Q: What does r2SCAN meta-GGA give for cubic CsO₄Cl (+1% [110] uniaxial strain, lateral dimensions fixed)?
A: The electron effective mass m* is 0.57 m0.

Task: estimate the PET-OMAD-S (machine-learned potential) result for TaNb₂AsO₁₀ (Pm) (uniaxial strain ε = -2% along [010]).
Answer: cell volume per atom 13.2 Å³ per atom

Task: estimate the DFT (PBEsol) result for calcite-type SrCO₃ (uniaxial strain ε = +1.5% along [1-100]).
Answer: calculated band gap 4.69 eV

Task: estimate the DFT (PBEsol) result for ordered TiS₀.₅Se₁.₅ (P3m1) (remark: doubtful).
Answer: density of electronic states g(E) within roughly 0.2 eV on either side of the Fermi level 0.313 states/eV per atom

Task: estimate the DFT (PBE) result for ordered NaCl₀.₈I₀.₂ (P4/mmm).
Answer: electron effective mass m* 0.38 m0

Q: What does PBE+D3 give for K4PbCTe (R3m)?
A: The calculated minimum vertical band gap is 0.966 eV.

Task: estimate the SevenNet-l3i5 (machine-learned potential) result for LiRh (P-6m2) (-3% biaxial strain in the (0001) plane) (remark: without LO-TO splitting).
Answer: top zone-centre optical mode 374 cm^-1

Q: What does DFT (PBEsol) give for ordered Hf₀.₅Ti₀.₅O₂ (I-4m2) (uniaxial strain ε = +2% along [001]) (remark: doubtful)?
A: The wavenumber of the lowest-lying optical phonon at the Brillouin zone centre (negative if imaginary) is -76.70 cm^-1.

Task: estimate the PET-MAD-S 1.6 (machine-learned potential) result for Zr2Mo2C3Si (P63mc).
Answer: compression modulus 198 GPa

Q: What does DFT (PBEsol) give for ordered Ta₀.₅Nb₀.₅N (P-6m2) (+2% isotropic strain within the (11-20) plane)?
A: The density of electronic states g(E) within roughly 0.2 eV on either side of the Fermi level is 0.194 states/eV per atom and the average Fermi velocity is 4.000 10⁵ m/s.

Q: What does PBE0@PBE give for HfTeO₄ (Cmmm)?
A: The calculated minimum vertical band gap is 3.470 eV.

Task: estimate the LAK result for W₃C (tungsten carbide) (Pnma).
Answer: density of electronic states g(E) within roughly 0.4 eV on either side of the Fermi level 0.369 states/eV per atom

Q: What does DFT-LDA give for Ge-I?
A: The unit-cell edge length a is 5.625 Å, the calculated density is 5.422 g/cm³ and the mean nearest-neighbor separation is 2.436 Å.
Experiment gives it a = 5.66 Å (diamond) and a density of 5.32 g/cm³ (α).

Task: estimate the HSEsol result for ScIn₂GaO₆ (scandium indium gallium oxide) (P-6m2) (at 8 GPa).
Answer: calculated band gap 3.47 eV

Task: estimate the DFT (PBEsol) result for 4H-ZnSe (P6₃mc).
Answer: calculated minimum vertical band gap 1.255 eV
Measurements on ZnSe (F-43m) find a band gap of 2.7 eV (bulk).

Q: What does DFT (PBEsol) give for cubic WO₃ (+1.6% [001] uniaxial strain, lateral dimensions fixed) (remark: without LO-TO splitting)?
A: The top zone-centre optical mode is 572 cm^-1.